Simulation summary

Formula  Space group  Functional  Calculated minimum direct band gap [eV]  Calculated SOC-corrected band gap [eV]  Calculated direct gap E_g,dir with spin-orbit coupling included [eV]
Ca2GeSe4  Pnma  HSE06  2.87  2.64  2.74